LDA run on AuAg2In3 [Amm2], +2% uniaxial strain along [100], other dimensions held finished: electronic density of states near the Fermi level (within about 0.2 eV) = 0.296 states/eV per atom, strain energy per atom = 3.704 meV per atom, uniaxial stress (+ tensile, − compressive) = 3.036 GPa
GGA-PBE run on B2 RuAl, ε_biax = +2.4% in the (001) plane finished: electronic density of states near the Fermi level (within about 0.2 eV) = 0.835 states/eV per atom, mean Fermi velocity ⟨vF⟩ = 5.278 10⁵ m/s, strain energy per atom = 15.33 meV per atom, average in-plane stress (tensile positive) = 7.286 GPa
GGA-PBE run on VPtSi (vanadium platinum silicide) [P-62m, no. 189] (remark: not the ground state) finished: electronic density of states near the Fermi level (within about 0.2 eV) = 0.552 states/eV per atom, spin polarization near the Fermi level = 8.91 %, maximum spin magnetic moment on a single atom = 1.024 μ_B
vdW-DF-C09 run on CuBiS2 (copper bismuth sulfide) [Amm2, no. 38] finished: electronic density of states near the Fermi level (within about 0.2 eV) = 0.248 states/eV per atom, mean Fermi velocity ⟨vF⟩ = 4.235 10⁵ m/s
GGA-PBEsol run on intermetallic NiCu3Al4 [P4/mmm, no. 123] finished: electronic density of states near the Fermi level (within about 0.2 eV) = 0.229 states/eV per atom
SCAN run on ZrMoN2 (zirconium molybdenum nitride) [P-3m1, no. 164], ε_biax = +1.5% in the (11-20) plane finished: electronic density of states near the Fermi level (within about 0.2 eV) = 0.291 states/eV per atom
optB88-vdW run on intermetallic Sr2Ga3Al5 [P2, no. 3], -3.6% strain along [001], no Poisson relaxation finished: electronic density of states near the Fermi level (within about 0.2 eV) = 0.209 states/eV per atom
revPBE run on bcc Na finished: electronic density of states near the Fermi level (within about 0.2 eV) = 0.458 states/eV per atom, mean Fermi velocity ⟨vF⟩ = 10.69 10⁵ m/s
r²SCAN run on intermetallic Hf2Au3Ga3 [Amm2, no. 38] finished: electronic density of states near the Fermi level (within about 0.2 eV) = 0.461 states/eV per atom
RPBE run on Nb2ZrCN2 [I4/mmm, no. 139] finished: electronic density of states near the Fermi level (within about 0.2 eV) = 0.415 states/eV per atom
rev-vdW-DF2 run on Ge2Ga2Te5 [P-3m1, no. 164], (0001) in-plane biaxial strain of +2%, no out-of-plane cell relaxation (remark: doubtful) finished: electronic density of states near the Fermi level (within about 0.2 eV) = 0.372 states/eV per atom, strain energy per atom = 6.195 meV per atom
vdW-DF-C09 run on NiPt3Si4 (nickel platinum silicide) [Pm, no. 6], (100) in-plane biaxial strain of +3%, no out-of-plane cell relaxation finished: electronic density of states near the Fermi level (within about 0.2 eV) = 0.318 states/eV per atom
GGA-PBEsol run on FeNbO4 (iron niobium oxide) [Cmmm, no. 65], ε_biax = +1% in the (001) plane (remark: not the ground state; doubtful) finished: electronic density of states near the Fermi level (within about 0.2 eV) = 0.172 states/eV per atom, spin polarization near the Fermi level = -30.91 %
PW91 run on intermetallic Fe2RhCo [P4/mmm, no. 123], +3.38% shear, axes [100] and [001] finished: electronic density of states near the Fermi level (within about 0.2 eV) = 0.894 states/eV per atom, mean Fermi velocity ⟨vF⟩ = 2.741 10⁵ m/s, spin polarization near the Fermi level = -64.87 %, maximum spin magnetic moment on a single atom = 2.874 μ_B
r²SCAN run on intermetallic Ni2Cu3 [C2/m, no. 12], ε_biax = -3% in the (001) plane (remark: doubtful: the average over energy may be far from the value at the Fermi level itself, and can even change the other way) finished: electronic density of states near the Fermi level (within about 0.2 eV) = 0.714 states/eV per atom
LDA run on Bi4P3Cl3 [C2/m, no. 12] finished: electronic density of states near the Fermi level (within about 0.2 eV) = 0.300 states/eV per atom
r²SCAN run on SrNbO3 (strontium niobium oxide) [Imma, no. 74] finished: electronic density of states near the Fermi level (within about 0.2 eV) = 0.245 states/eV per atom
GGA-PBEsol run on VTi3Si4 (vanadium titanium silicide) [Pm, no. 6] finished: electronic density of states near the Fermi level (within about 0.2 eV) = 0.550 states/eV per atom
r²SCAN run on Co2InSn [P4mm], at 4 GPa finished: electronic density of states near the Fermi level (within about 0.2 eV) = 0.546 states/eV per atom, mean Fermi velocity ⟨vF⟩ = 3.115 10⁵ m/s, spin polarization near the Fermi level = -66.06 %, maximum spin magnetic moment on a single atom = 1.378 μ_B
r²SCAN run on intermetallic TiLi2Al [Fm-3m, no. 225] finished: electronic density of states near the Fermi level (within about 0.2 eV) = 0.548 states/eV per atom, mean Fermi velocity ⟨vF⟩ = 3.536 10⁵ m/s, Hill-averaged shear modulus GH = 50.00 GPa, Young's modulus (Voigt–Reuss–Hill average) = 118.2 GPa, elastic stiffness constant C11 = 95.68 GPa, elastic stiffness constant C12 = 45.13 GPa
GGA-PBE run on CuSiO3 [Pmn21, no. 31] finished: electronic density of states near the Fermi level (within about 0.2 eV) = 0.367 states/eV per atom
GGA-PBEsol run on PbSnNSb [P3m1, no. 156] finished: electronic density of states near the Fermi level (within about 0.2 eV) = 0.319 states/eV per atom, mean Fermi velocity ⟨vF⟩ = 9.976 10⁵ m/s
r²SCAN run on CuBiOTe [P4/nmm, no. 129], ε_biax = +2% in the (100) plane (remark: doubtful) finished: electronic density of states near the Fermi level (within about 0.2 eV) = 0.069 states/eV per atom
r²SCAN run on SiTa [I-4m2] finished: electronic density of states near the Fermi level (within about 0.2 eV) = 0.485 states/eV per atom